r2SCAN on rescaled RPBE geometries gives the Cl–vacancy complex in Fe [Im-3m] (ferromagnetic, Cl next to 14 Fe, including the vacancy's formation, Cl taken from HCl with release of H2) (remark: not checked against measurements; this functional tends to overestimate metals' moments) a solution energy without ZPE correction of 2.54 eV and a solution energy including RPBE zero-point energy of 2.50 eV.

r2SCAN gives F bound to the N vacancy in molybdenum nitride MoN [Pnma] (F next to 6 Mo and 2 N) a d_min(F-Mo) of 2.19 Å, a d_min(F-N) of 2.77 Å and a F–vacancy distance (vacancy on the nearest ideal N site) of 0.29 Å.

r2SCAN-D4/SMD//B3LYP-D4 gives the cleavage by aqueous HF of the Ti–N bond in a Ti(OH)3-NHTi(OH)3 cluster modeling the oxidized surface of titanium nitride (3 further explicit waters, etchant at 1 mol/L, a path on which the metal first binds the new group) (remark: this method missed its lab check; the change with temperature is unreliable; rough, as its top isn't a saddle; the metal has fewer neighbors than in many solids, so may react far more easily than its film; the metal may hold too few waters; ωB97M-V's barriers on metals are below measured ones; forms with a further bridge, which can be much lower, were left out) a log10 of the Eyring rate constant per bond (s⁻¹) at 80 °C and 1 M etchant of 9.5.

HSE06 ΔSCF on r2SCAN+rVV10 geometries gives a C atom (in C9H17N2Zr; bonded to H, 2 C and Zr; one of 5 alike) of the adsorbed product of the step Si-H* + ZrCp(NMe2)3 → Si-Zr(C5H5)(NMe2)2* + HNMe2 on Si0.5Ge0.5(100)-(2×1), with one H on each dimer atom (coverage 0.82 per nm²) (remark: not checked against measurements; one random arrangement of the alloy; the product may have lower forms) a C 1s binding energy shift with respect to C bonded to H, 2 C and Zr in the free CpZr(NMe2)3 molecule of -0.21 eV.

ωB97M-V/SMD//B3LYP-D4 gives the oxidative attack of the ClO⁻ ion in water on the Si–Si bond of Si(OH)2-Si at a (100)-type edge of the hydrogen-terminated Si10 cage model of silicon (3 further explicit waters, etchant at 1 mol/L, one-step oxidation) (remark: this method missed its lab check; the change with temperature is unreliable; only the oxidant's O transfer was searched, and its Cl transfer may be much faster) an overall free-energy barrier ΔG‡ (80 °C, largest climb from the reactants or any earlier minimum) of 44.0 kJ mol⁻¹ and a log10 of the Eyring rate constant per bond (s⁻¹) at 80 °C and 1 M etchant of 6.4.

ωB97M-V//ωB97X-D3(BJ) gives the gas-phase dissociation YCl2(NEt2) → YCl(NEt2) + Cl (remark: not checked against measurements) a BDE(0 K) of 5.46 eV.

DD-r2SCAN predicts that a defect pair of the H interstitial and a substitutional Ga impurity at the Al site in alpha-Al2O3 (net spin 0 μB at charge +1 and 1 μB at charge 0, in a metastable form at charge +1) (remark: one charge is never the lowest (negative U)) has an ε(+/0) − Ev of 7.02 eV and an Ec − ε(+/0) of 3.12 eV.

rev-vdW-DF2 gives the F in-diffusion saddle point at the (100)-oriented Rh surface (the most weakly bound atom of an adsorbed layer of 10.4 F atoms/nm² (6 per cell), with the others left on the surface, between its most stable site on the surface and that up to 2.15 Å deep) (remark: the saddle leads to a state with another adatom moved) a max. host atom displacement (combined effect of all F in the cell) of 1.13 Å and a substrate deformation energy per supercell caused by all its F atoms of 3.55 eV.

r2SCAN on r2SCAN+rVV10 geometries gives a C atom (in C11H10Co2O5; bonded to 2 C and 2 Co) of the adsorbed product of the step CCTBA → CO* + C11H10Co2O5* (CCTBA dissociates at its Co-C bond) on TiN(100) (clean surface) (coverage 0.86 per nm²) (remark: the product may have lower forms; a charge-transfer final state, so the main line may lie higher) a q_Bader(C) with the core hole (hole charge included) of -1.24 e and an extra electrons in the adsorbate's Bader volumes with the core hole relative to the ground state (overestimate of charge transfer) of 0.75.

r2SCAN gives a defect pair of the H interstitial and a substitutional Hf impurity at the La site in hexagonal La2O3 [P-3m1] (charge +2, C1 symmetry, further mode above the host's phonon bands: the 2nd highest of 2, largest on an O with 1 H, 1 Hf, 3 La and 4 O as neighbours) a harmonic frequency of 564 cm-1.

LAK on r2SCAN geometries predicts that an O atom (bonded to 1 Ga and 3 Zn; to 1 Ga and 2 Zn without the defect; 3.06 Å from the defect) at an O vacancy holding two H (charge 0; as two H on metals; the missing O was bonded to 2 Ga and 1 Zn; nearest metals Ga at 1.7 Å, Ga at 2.9 Å, Ga at 3.1 Å, Zn at 3.6 Å and Ga at 3.7 Å) in amorphous Ga-Zn oxide (Ga:Zn = 1:1) (remark: such values missed their lab check; a learned potential made the glass; includes a lasting rearrangement of the glass; the sign means little, as η is near 1) has a C_Q(¹⁷O) of 2.13 MHz.

rev-vdW-DF2 gives an ordered monolayer of the carboxylic acid C5H10O2 (R-COOH → RCOO* + ½ H2, R = butyl) on bare Ta(110) (remark: not checked against measurements; a small difference, which magnifies errors; at one density or more, a carboxylate has bent over, and binds through its carbon too) a ΔE per added molecule (3.72 → 4.35 molecules/nm², ΔE < 0 favorable) of -2.6 eV and a ΔE per added molecule (4.35 → 5.21 molecules/nm², ΔE < 0 favorable) of -2.8 eV.

PBEsol on rescaled r2SCAN geometries predicts that a free-standing 0.82 nm diameter [10-10] nanowire of TaSi2 [P6222] (30 atoms per repeat, as Ta10Si20, 300 K, current along the wire) (remark: not checked against measurements) has a G_ball of 2.86 G₀, a ballistic electrical conductance divided by cross-section area of 0.426 ×10¹⁵ S/m², a ballistic conductance per area normalized to the bulk value of 1.19 and a conductivity relative to bulk at the same constant relaxation time of 0.922.

PBEsol ΔSCF on r2SCAN geometries predicts that a defect pair of a substitutional Ta impurity at the Hf site and a substitutional Sn impurity at the Hf site in monoclinic HfO2 (charge +1, atom: O with 1 Sn at 2.07 Å, 1 Ta at 2.07 Å and 1 Hf at 2.10 Å, 2.1 Å from the defect) (remark: such values missed their lab check) has an O 1s binding energy shift with respect to the corresponding site in the pristine bulk of 0.48 eV and a ΔEB(O 1s) relative to the perfect-crystal O site average of 0.24 eV.

harmonic transition-state theory on RPBE//rev-vdW-DF2 predicts that the SiH4* → SiH3* + H* step on Si-terminated NbSi2(10-12) at a CH3 precoverage of 7.8 nm⁻² (1.53 nm² cell) (remark: the surface itself rearranges; the layer rearranges into a higher form than its reference, and a lower one may exist; may include a further rebuilding of the surface) has a common logarithm of the rate constant of the back reaction in s⁻¹ per site, at 300 °C and unit coverages of 7.1.

HSE06 ΔSCF on r2SCAN+rVV10 geometries gives an O atom (in C12H10Co2O6; bonded to C, and to Zr of the surface; O-C 1.15 Å, O-surface Zr 2.55 Å) of reacted dicobalt hexacarbonyl tert-butylacetylene (rearranged) on clean monoclinic ZrO2(-111) surface (coverage 0.75 per nm²) (remark: not checked against measurements; other products may be lower; less sure, as electrons probably drifted into a level that the hole pulls down) a core-level O 1s binding-energy shift (relative to O bonded to C in gaseous CCTBA) of -0.17 eV.